ordered Ba0.5Sr0.5I2 (I41/amd); HSEsol; total magnetic moment per atom: 0.00 Bohr magnetons per atom